DFT results

harmonic transition-state theory on optB88-vdW//rev-vdW-DF2 predicts that the elementary step CH₃CH(CH₃)OH* → CH₃CH(CH₂)OH* + H* on the Ru(0001) surface precovered by 1.9 chd nm⁻² (1.59 nm² cell, chd: 1,3-cyclohexadiene) (remark: the same calculation in rev-vdW-DF2 missed its lab check on clean surfaces' barriers; any barrier to entering the layer is left out; may be too fast, as any rise to the separated fragments isn't counted) has a log10 of the unblocked reaction probability per gas-surface encounter at 300 °C (no blocking by the layer) of -3.2.

harmonic transition-state theory on rev-vdW-DF2 gives the dissociation step *(CH₃)₂NNH₂ → *N(CH₃)₂ + *NH₂ on Cl/Mo(110) with 8.0 Cl atoms per nm² already on the surface (lateral cell area: 1.12 nm²) (remark: this method missed its lab check on clean surfaces' barriers; the barrier may be too high, as the path starts above the reactants' lowest state; the layer rearranges into a higher form than its reference, and a lower one may exist; may be too fast, as any rise to the separated fragments isn't counted) a log10 of the unblocked reaction probability per gas-surface encounter at 300 °C (no blocking by the layer) of -8.7.